We ran SevenNet-0 (machine-learned potential) on a neutral In vacancy (V(In)) in ordered Ga0.25In0.75N (P-43m) (vs. pure elements, 32 atoms/cell) and found that its formation energy is 6.12 eV.

We ran rSCAN on an ordered Rb0.5K0.5Cl(11-20) slab (R-3m) (11.3 Å thick film) and found that its ionization potential is 6.05 eV.

When substitutional Mg on the Si site (Mg(Si)) (site 2 of 3) in ordered Ge0.4Si0.6 (C2/m) (1 of 18 replaced) is calculated with PBE, the substitution energy is 1.90 eV.

We ran SevenNet-l3i5 (machine-learned potential) on a NiCuSe2S2(110) slab (P2/m) (5.8 Å thick film) and found that its surface energy is 0.13 J/m².

When a neutral O interstitial (O(i)) in ordered Zr0.25Ti0.75O2 (Cm) (vs. pure elements, 48 atoms/cell) is calculated with LDA (remark: doubtful: it includes the strain energy of another functional's geometry), the formation energy is 0.28 eV.

When substitutional N on the O site (N(O)) (site 5 of 5) in Ag2Nb4O11 (R3c) (1 of 22 replaced) is calculated with r2SCAN+rVV10 (remark: doubtful: it includes the strain energy of another functional's geometry), the substitution energy is 4.90 eV.

We ran rev-vdW-DF2 on substitutional Sb on the Se site (Sb(Se)) (next to 3 Zr) in ZrMoSe2Te2 (P3m1) (with 12.5% antimony) and found that its density of states within about 0.4 eV of the Fermi level is 0.483 states/eV per atom.

When a VWCo2Si2(010) slab (Pmc2_1) (20.4 Å thick film) is calculated with r2SCAN, the work function is 4.46 eV.